{"formula": "Cl6 Cs1 H1 Pu1", "sg": "P1, #1", "xc": "r2SCAN+U", "magnetic moment on the plutonium atom [μB]": 3.82}
{"formula": "MgHfAu2", "sg": "Fm-3m", "xc": "r2SCAN", "Hf 5d partial density of states at the Fermi level per eV per Hf atom": 1.18, "Au 5d partial density of states at the Fermi level per eV per Au atom": 0.12}
{"formula": "Ca2 Ir1 N1 Pd1", "sg": "P4/mmm, #123", "xc": "r2SCAN", "interband contribution to ε2 at 3 eV": 5.3, "interband contribution to ε2 at 5 eV": 3.5}
{"formula": "B1 Mn1 O3", "sg": "R-3, #148", "xc": "r2SCAN+U shifted to the HSE06 gap", "real part of the refractive index at 589 nm with the electric field perpendicular to c": 2.54, "c-axis refractive index at 589 nm": 3.28}
{"formula": "InAlW2O8", "sg": "P-3m1", "xc": "r2SCAN+U", "atomic volume [Å³/atom]": 16.3}
{"formula": "F11 In1 Ta2", "sg": "Ibam, #72", "xc": "r2SCAN shifted to the HSE06 gap", "index of refraction along a at a wavelength of 589 nm": 1.56, "RI at 589 nm (along b)": 1.61, "c-axis refractive index at 589 nm": 1.61}
{"formula": "Au1 Li2", "sg": "Pnma, #62", "xc": "r2SCAN", "average Li Bader charge [e]": 0.86, "average Au Bader charge [e]": -1.71}
{"formula": "metaarsenious acid", "sg": "Pna21, #33", "xc": "r2SCAN+rVV10", "atomic volume [Å³/atom]": 12.3}
{"formula": "Ca2Ir2Ge", "sg": "C2/c", "xc": "r2SCAN", "average interband ε₂ between 800 and 2500 nm": 23}
{"formula": "Mn3Fe2", "sg": "R-3m", "xc": "r2SCAN", "bulk resistivity times mean free path along the axis where the product is largest [×10⁻¹⁶ Ω m²]": 36.1}
{"formula": "Co6 Ge6 Sc1", "sg": "P-62m, #189", "xc": "r2SCAN", "magnitude of the Co quadrupole coupling constant [MHz]": 14.1, "frequency of the uppermost Co NQR line [MHz]": 2.98}
{"formula": "Cu6 Hf2 Y1", "sg": "P6/mmm, #191", "xc": "r2SCAN", "Y 4d partial density of states at the Fermi level per eV per Y atom": 1.00, "Hf 5d partial density of states at the Fermi level per eV per Hf atom": 1.18, "Cu 3d partial density of states at the Fermi level per eV per Cu atom": 0.096}